The C-F pair (C_Si–Fᵢ) in Si (charge 0, spin 1/2, about Cs symmetry, nucleus: Si with 1 F at 1.75 Å and 3 Si at 2.33 Å, 3.54 Å from the atom with the most spin) was studied in HSE (remark: this charge is never the stable one; probably depends on the cell's size; the isotropic part lacks core polarization), where its isotropic ²⁹Si hyperfine coupling a equals -19.0 MHz and its axial ²⁹Si hyperfine coupling b (A∥ = a + 2b) equals -1.14 MHz.

Within r²SCAN, an O atom (bonded to 3 Ga; 2.54 Å from the defect) at an O vacancy holding two H (charge +2; as one H on metal and a hydroxyl; the missing O was bonded to 3 Ga; nearest metals Ga at 1.6 Å, Ga at 2.1 Å, Ga at 2.7 Å, Ga at 2.9 Å and In at 3.4 Å) in melt-quenched amorphous InGaZnO₄ (quench rate 3 K/ps) (remark: such values missed their lab check; a learned potential made the glass; includes a lasting rearrangement of the glass) is found to have a quadrupole coupling C_Q of ¹⁷O of 5.15 MHz and a field-gradient asymmetry η of 0.58.

The reaction MoCl5 → MoCl5* (between the inhibitors) at a full inhibitor layer of butanal (bound by butanal → C4H7O* + ½ H2; 3.8 per nm²) on Ru(0001) (clean surface) (1.57 nm² supercell) was studied in rev-vdW-DF2//r2SCAN+rVV10 (remark: not checked against measurements), where its reaction energy (from the separated reactants to the adsorbed products) equals -1.60 eV.

O-site F in quartz (O₂Si) in P3₂21, #154 (N↑ − N↓ equivalent to 1 μB at q = 0 and 0 μB at q = -1, higher-lying local minimum at q = 0) was studied in r²SCAN (remark: one charge is never the lowest (negative U); it has rearranged away from the named sites; such energies were too low in their lab check), where its vertical photoionization energy (electron release from charge -1) equals 5.36 eV and its vertical emission energy if radiative (hole capture at charge -1) equals 1.24 eV.

Within r2SCAN+rVV10, the etch step *HfF4 + HCl(g) → *HfF4-Cl + H (on 1 O) (HCl splitting its H-Cl bond) on a-HfO₂ surface, F surface density 6.7 nm⁻² (initial bond lengths at one Hf site: Hf–O 1.96, 2.03, 2.03 Å, Hf–F 2.16, 2.18, 2.25, 2.43 Å, cell area 1.19 nm²) (remark: one patch of a glass that a learned potential made; one site of one small amorphous model; the saddle covers only a later part of the step; the saddle may be that of another motion; the surface is metastable, as it has a lower form) is found to have a Hf-Cl distance at the transition state (a bond that the reaction forms) of 4.40 Å, a Cl-H distance at the transition state (a bond that the reaction breaks) of 2.14 Å and a lower bound on the transition state's imaginary frequency of 83 cm-1.

Within a mean-field microkinetic model on rev-vdW-DF2 (worse than guessing on published processes), thermal atomic layer deposition of iridium on Ir(111) from the CpIr(CO)₂ precursor and N₂H₄ co-reactant (doses: 10 Pa for 2 s then 100 Pa for 10 s, with 5 s purges) (remark: this model missed its lab check; the precursor already loosens a ligand as it lands; the model has no sink for the precursor's carbon, so any that stays limits growth; no growth of Ir, with solid C favoured; that may be false, as this functional puts deposition too far uphill; not yet steady) is found to have a net Ir growth per cycle (100 °C) of 0.011 atoms/nm².

Within rev-vdW-DF2, MoO₂ adsorbed on the Mo(321) surface precovered with 16.2 × 10^14 Si atoms/cm² (surface cell area 1.11 nm²) (remark: the surface itself rearranges) is found to have a shortest bond from adsorbate Mo to surface Si of 2.35 Å, a shortest bond from adsorbate Mo to surface Mo of 3.40 Å, a shortest bond from adsorbate O to surface Si of 1.72 Å and a longest Mo-O bond length within the adsorbate of 2.32 Å.